Computed values

SOGGA predicts that the (010) surface of Y6RuRh5 (space group Cmmm) (21.5 Å film) has a mean density of states in a window of roughly ±0.2 eV centred on EF of 0.560 states/eV per atom.